Calculated properties

formula & theory & min. Rh-Rh interatomic distance, d$_{min}$ [angstrom] \\
\hline
Σ13 (001) twist grain boundary in fcc Rh & r2SCAN & 2.42 \\